Computed values

crystal & case & functional & remark & quadrupole coupling C_Q of ⁷¹Ga [MHz] \\
\hline
a-InGaZnO4 model prepared by cooling at 3 K/ps & Ga atom (bonded to 4 O at 1.81 to 1.92 Å) (the higher in coupling of 2 such), defect-free, melt-quenched sample 2 & LAK on r2SCAN geometries & such values missed their lab check; a learned potential made the glass & 27.4 \\